Calculated properties

At the GFN1-xTB (tight binding) level, monoclinic Sn₂Ge₅C (space group Pm) shows a highest Gamma-point phonon wavenumber of the calculated cell of 605.0 cm^-1.
According to PBE+D3(BJ), a sheet of ZrPtSe2Te2 (space group Pm) (1 layer) has an energy of cleavage of 0.58 J/m^2.
At the r²SCAN level, the (11-20) surface of rhombohedral Sn₂Pb₃SSe₄ (space group R3m) (6.4 Å film) shows a CBM depth below vacuum of 3.86 eV.
According to PBE+D3(BJ), the (100) surface of orthorhombic Ga₂PAs (space group Pmn2₁) (4.0 Å film) (remark: doubtful: it includes the strain energy of another functional's geometry) has a γ_surf of 0.73 J/m^2.
At the RPBE level, the (100) surface of D022 Al₃Ta (space group I4/mmm) (11.5 Å film) shows a N(E) within ~0.2 eV of E_F of 0.399 states/eV per atom.
According to GGA-PBEsol, the (010) surface of CrTaO4 (space group Cmmm) (6.6 Å film) has a mean nearest-neighbour (NN) spacing of 1.917 Å, a geometric slab thickness excluding atomic radii of 5.932 Å and a shortest interatomic contact of 1.866 Å.
According to GGA-PBE, trigonal Al₃CuPt (space group P3m1) (under +2% of biaxial strain in the (0001) plane) (remark: doubtful) has a N(E) within ~0.4 eV of E_F of 0.235 states/eV per atom.
According to GFN1-xTB (tight binding), a substitutional oxygen impurity at the nitrogen site (O_N) (site 1 of 2) in trigonal B₃N₂P (space group P3m1) (12.5% O) has a N(E) within ~0.4 eV of E_F of 0.054 states/eV per atom.